Calculated properties

BaSiN2 (Cmce)
functional: the RPA on formation and cohesion (on PBEsol's orbitals)
cohesive energy by the RPA: 5.20 eV per atom
formation energy by the RPA: -1.26 eV per atom

Bi3Sr (Pm-3m)
functional: the RPA on formation and cohesion (on PBEsol's orbitals)
cohesive energy by the RPA: 2.75 eV per atom
formation energy by the RPA: -0.49 eV per atom

BaAlH5 (Pna21)
functional: the RPA on formation and cohesion (on PBE's orbitals)
cohesive energy by the RPA: 2.82 eV per atom
formation energy by the RPA: -0.42 eV per atom

2H-zinc sulphide
functional: the RPA on formation and cohesion (on PBEsol's orbitals)
cohesive energy by the RPA: 2.87 eV per atom
formation energy by the RPA: -0.99 eV per atom
lab value: ZnS (F-43m): formation enthalpy = -205.98 kJ/mol, or -1.0674 eV/atom (298 K, more stable of two crystalline forms); ZnS (phase not stated): cohesive energy = 3.16 eV per atom